When a C atom (bonded to H and 2 O) of intact adsorbed HCOOH on pristine surface of amorphous InGaZnO₄ (0.86 nm⁻² coverage) is calculated with HSE06 ΔSCF on r2SCAN+rVV10 geometries (remark: not checked against measurements; one small patch, and a learned potential made the glass; at best metastable, as a reacted form is lower; less sure, as electrons probably drifted into a level that the hole pulls down), the C 1s BE relative to that of C coordinated to H and 2 O in HCOOH vapor is -0.37 eV. We ran transition-state theory on r2SCAN+rVV10 on the reaction Hf(OtBu)4 → Hf(OtBu)3* + OtBu* (Hf(OtBu)4 = tetrakis(tert-butoxo)hafnium) at a full inhibitor layer of ethanol (bound by EtOH → C2H5O* + ½ H2; 4.7 per nm²), less one molecule per cell, on clean Cu(111) (1.48 nm² slab cell, gas phase at 10 Pa) (remark: not checked against measurements; a product has no bond to the surface, and might desorb; includes a rearrangement of the surface; the inhibitors move aside, over an unknown barrier; with estimated vibrations) and found that its log10 of the net rate per site in s⁻¹ at 150 °C, for this reaction in the absence of competing ones is -11.3, its log10 of the net rate per site in s⁻¹ at 250 °C, for this reaction in the absence of competing ones is -10.0 and its log10 of the net rate per site in s⁻¹ at 350 °C, for this reaction in the absence of competing ones is -9.1. When a substitutional Mn impurity at the Si site (Mn_Si) in 4H-SiC [P6₃mc] (4H polytype, charge 0, spin 3/2, on the hexagonal site of Si, about C3v symmetry, nucleus: Si with 4 C at 1.88 to 1.89 Å, 3.09 Å from the atom with the most spin, mean of 6 alike) is calculated with PBEsol on HSE06 geometries (remark: may be spin-contaminated; the isotropic part lacks core polarization), the isotropic hyperfine interaction with the ²⁹Si nucleus is -9.46 MHz and the anisotropic ²⁹Si hyperfine constant b (A∥ = a + 2b) is -0.81 MHz. When tetrakis(dimethylamido)hafnium adsorbed on a full inhibitor layer of acetic acid (bound by AcOH + OH* → C2H3O2* + H2O; 3.4 per nm²) on amorphous WO₃ with 4.1 × 10¹⁴ OH/cm² (model of W native oxide) (cell footprint 1.46 nm²) is calculated with rev-vdW-DF2//r2SCAN+rVV10 (remark: not checked against measurements; may be too low, as electrons probably enter the slab's coarsely sampled conduction band; one patch of a glass that a learned potential made), the molecular ΔE_ads (negative for binding) is -1.37 eV.